At the MACE-MPA-0 (machine-learned potential) level, BaSrHf2O6 (Cmmm) ([100] axis strained uniaxially by +0.75%) shows a volume of 14.6 Å³/atom.